Computed values

We ran r²SCAN+rVV10//rev-vdW-DF2 on the reaction Rh(CH2CHCHCH2)(Cp)* → Rh(Cp)* + CH2CHCHCH2* on Rh(100) (remark: the same calculation in rev-vdW-DF2 missed its lab check; an adsorbate's ring lies on the surface, and has nearly left its metal; it probably has a faster way to split) and found that its transition-state energy relative to the adsorbed reactant is 0.67 eV.
We ran RPBE//rev-vdW-DF2 on the reaction Ir(MeCp)* → Ir(cyclo[C(CH2)CHCHCHCH])* + H* on Ir(100) (remark: the barrier may be too low, as DFT didn't follow the whole path) and found that its transition-state energy relative to the adsorbed reactant is 1.29 eV.
We ran RPBE//rev-vdW-DF2 on the reaction HCOOH* → CHOH* + O* on Mo(110) precovered with 10.7 CO per nm² (1.12 nm² cell) (remark: the reactant is unbound in this method, so this means little) and found that its transition-state energy relative to the adsorbed reactant is 1.31 eV.
When (CH3)3CNH2(a) → CH3C(CH2)(CH3)NH2(a) + H(a) on the Ru(0001) surface with a preadsorbed fluorine density of 11.8 atoms/nm² (lateral cell area: 1.02 nm²) is calculated with r²SCAN+rVV10//rev-vdW-DF2 (remark: the same calculation in rev-vdW-DF2 missed its lab check on clean surfaces' barriers; the barrier may be too high, as the path starts above the reactants' lowest state), the transition-state energy relative to the adsorbed reactant is 1.23 eV and the transition-state energy relative to that on the clean surface, both referenced to the gas phase is 0.29 eV.